Calculated properties

ZnO, nearest-neighbor V(Zn)–Mg(Zn) pair, charge +1, spin 3/2, about Cs symmetry, nucleus: Zn with 4 O at 1.94 to 2.01 Å, 2.01 Å from the atom with the most spin, mean of 2 alike
functional: HSE06
quadrupole coupling eQVzz/h of ⁶⁷Zn: 17.7 MHz
field-gradient asymmetry η: 0.24
net spin on the atom (in its Voronoi cell): 0.009 electrons
net s spin on the atom (in its PAW sphere): -0.005 electrons
net p spin on the atom (in its PAW sphere): -0.005 electrons
net d spin on the atom (in its PAW sphere): 0.019 electrons

InGaZnO4 in P2/m, nearest-neighbor V(Ga)–Sn(In) pair, Ga and Zn ordered in rows, charge -1, spin 1/2, on the In site with 6 O at a mean 2.19 Å, about C1 symmetry, nucleus: Zn with 4 O at 1.95 to 2.01 Å, 1.98 Å from the atom with the most spin
functional: HSE06
remark: the sign means little, as η is near 1
quadrupole coupling eQVzz/h of ⁶⁷Zn: -11.2 MHz
field-gradient asymmetry η: 0.98